Simulation summary

When CoTi(SO4)3 [Cc] is calculated with r²SCAN+U, the electron effective mass m* is 5.50 m₀.
We ran r²SCAN+rVV10 on NaCrP2Se6 [C2] and found that its electron effective mass m* is 1.80 m₀.
When LaEuGe$_{2}$O$_{7}$ [C2, monoclinic] is calculated with r2SCAN meta-GGA, the electron effective mass m* is 15.00 m₀.
We ran r2SCAN meta-GGA on SbOF$_{3}$ [P2$_{1}$2$_{1}$2$_{1}$, orthorhombic] and found that its electron effective mass m* is 0.55 m₀.
When InCrVCl$_{6}$ [P312, trigonal] is calculated with r²SCAN+U+rVV10, the electron effective mass m* is 2.90 m₀.
We ran r²SCAN+rVV10 on C$_{3}$H$_{7}$N$_{3}$O$_{4}$S [P2$_{1}$/c, monoclinic] and found that its electron effective mass m* is 3.90 m₀.
When RbK2TlI4 [P2/m] is calculated with r²SCAN+rVV10, the electron effective mass m* is 0.59 m₀.
We ran r2SCAN meta-GGA on NaErGeO$_{4}$ [Pnma, orthorhombic] and found that its electron effective mass m* is 0.44 m₀.
When Ba2U(SH)S4 [Cmc21] is calculated with r²SCAN+rVV10, the electron effective mass m* is 12.00 m₀.
We ran r²SCAN+rVV10 on CrUSe$_{4}$ [P2/m, monoclinic] and found that its electron effective mass m* is 4.80 m₀.
We ran r²SCAN+rVV10 on BaIn2ThTe4 [P2/m] and found that its electron effective mass m* is 0.79 m₀.
We ran r²SCAN+rVV10 on Ta$_{4}$S$_{9}$Br$_{8}$ [I4mm, tetragonal] and found that its electron effective mass m* is 3.50 m₀.
We ran r²SCAN+U on La$_{3}$WO$_{7}$ [P2$_{1}$/m, monoclinic] and found that its electron effective mass m* is 2.20 m₀.
We ran r2SCAN meta-GGA on TiSn$_{2}$O$_{6}$ [P4$_{2}$/mnm, tetragonal] and found that its electron effective mass m* is 1.10 m₀.
When RbErCdBr$_{6}$ [P-31c, trigonal] is calculated with r²SCAN+rVV10, the electron effective mass m* is 0.83 m₀.
We ran r²SCAN+U on Ca(VO)$_{2}$(PO$_{4}$)$_{2}$ [Fdd2, orthorhombic] and found that its electron effective mass m* is 2.80 m₀.